DFT results

Pb3SeTe2 [P-1] by DFT (PBEsol) -> lattice constant a 4.474 Å, lattice constant b 7.749 Å, lattice constant c 11.85 Å
LiScAuAl [F-43m] by hybrid DFT (HSE06) -> calculated widest gap near the Fermi level 0.644 eV, calculated gap between filled and empty levels 0.644 eV
LaNiAuSn2 [Cmme], Bi_Sn center (5-fold site), 1/12 substitution by DFT (PBEsol) -> substitution energy 0.5 eV
cubic BaSnO3 [Pm-3m], B substituting for Sn, 1 in 8 by BEEF-vdW (remark: doubtful: the cell isn't fully relaxed) -> substitution energy 1.4 eV
CaTaN2 [R-3m], (11-20) facet, 9.4-Å-thick slab by hybrid DFT (HSE06) -> calculated band gap 0.0 eV
Sc2Ni6Si [P-3m1], (0001) facet, 21.2-Å-thick slab by SG4 (remark: doubtful: it includes the strain energy of another functional's geometry) -> surface energy 1.9 J/m²
Hf6Al2N [Fm-3m], (111) facet, 20.1-Å-thick slab by DFT (r2SCAN) -> work function 4.3 eV
Cs3RbAu4O4 [Imm2] by hybrid DFT (HSE06) -> elastic Debye temperature 132.7 K
HfTi3C2As2 [P3m1], (11-20) facet, 8.0-Å-thick slab by hybrid DFT (HSE06) -> density of states within about 0.2 eV of the Fermi level 0.267 states/eV per atom
NbRh8 [I4/mmm], (100) facet, 8.1-Å-thick slab by hybrid DFT (HSE06) -> calculated band gap 0.0 eV
Hf2IrRhAs2 [P-4m2] by DFT (r2SCAN) -> elastic Debye temperature 292.2 K
Ca2RhAl3 [R-3m], neutral Rh vacancy, 24-atom cell, from the pure elements by AM05 (remark: doubtful: it includes the strain energy of another functional's geometry) -> formation energy 2.3 eV
Pb7S3Se4 [C2/m], neutral S_Se center (site 2 of 2), 42-atom host supercell, chemical potentials taken from the elemental phases by MS-PBEl (remark: doubtful: it includes the strain energy of another functional's geometry) -> formation energy 0.1 eV
Sc4GeS3, (100)-oriented film, around 8 angstroms thick, outermost scandium swapped out for yttrium by DFT (PBEsol) -> work function 3.1 eV
HfNH [F-43m], (110) facet, 7.0-Å-thick slab by PET-OMAD-S+D3(BJ) (machine-learned potential) -> surface energy 2.2 J/m²
CoNiCuAl3 [P4mm], (110) facet, 8.1-Å-thick slab by SOGGA (remark: doubtful: it includes the strain energy of another functional's geometry) -> surface energy 1.9 J/m²
AgAuSb2Te2 [Cm] by MS0 -> density of states within about 0.4 eV of the Fermi level 0.332 states/eV per atom, energy of mixing from AgSbTe and AuSbTe in the C2/m structure 9.888 meV/atom
Sc5TiAs6 [C2/m] by DFT (PBEsol) -> density of states within about 0.4 eV of the Fermi level 0.296 states/eV per atom, shear modulus (Hill average) 59.99 GPa, Young's modulus (Hill average) 149.5 GPa, Poisson's ratio (Hill average) 0.246, longitudinal speed of sound in a polycrystal 5.850 km/s, transverse speed of sound in a polycrystal 3.394 km/s
Hf2TaNbCr2N6 [C2] by MACE-MPA-0 (machine-learned potential) -> formation energy -1.1 eV per atom
NaCoNi2O6 [C2/m] by hybrid DFT (HSE06) -> lattice constant a 4.791 Å, lattice constant b 8.289 Å, lattice constant c 5.887 Å
BeZnTe2 [P3m1], neutral Te_Zn center, 36 atoms/cell by DFT (r2SCAN) -> calculated widest gap near the Fermi level 0.805 eV, calculated gap between filled and empty levels 0.805 eV
Mg4Au2Zn [R-3m] by DFT (r2SCAN) -> density of states within about 0.4 eV of the Fermi level 0.296 states/eV per atom
ilmenite NiTiO3, F_O center, 1/24 substitution by hybrid DFT (HSE06) (remark: not the ground state) -> calculated widest gap near the Fermi level 3.099 eV, calculated gap between filled and empty levels 0.492 eV, net spin moment of the cell 15 μB, largest spin moment on one atom 1.736 μB
Si3C [P-6m2], (11-20) surface, 6.8 Å film by DFT (r2SCAN) -> ionization potential 5.0 eV